Simulation summary

- a single Ti adatom on Ir(111) under 1.5% of biaxial tension: transition-state theory on RPBE with r²SCAN+rVV10's prefactor (remark: not checked against measurements) k_hop per path along the easiest direction (T = 25 °C) 350000 s⁻¹, k_hop per path along the easiest direction (T = 100 °C) 8.9e+06 s⁻¹, k_hop per path along the easiest direction (T = 250 °C) 3.6e+08 s⁻¹, k_hop per path along the easiest direction (T = 400 °C) 2.8e+09 s⁻¹
- isolated Mo adatom on Ag(111) under 3% biaxial tensile strain: transition-state theory on PBEsol with r²SCAN+rVV10's prefactor (remark: not checked against measurements; only a scale, as the barrier is under 3 kT) k_hop per path along the easiest direction (T = 25 °C) 3.4e+11 s⁻¹, k_hop per path along the easiest direction (T = 100 °C) 4.3e+11 s⁻¹, k_hop per path along the easiest direction (T = 250 °C) 5.8e+11 s⁻¹, k_hop per path along the easiest direction (T = 400 °C) 6.9e+11 s⁻¹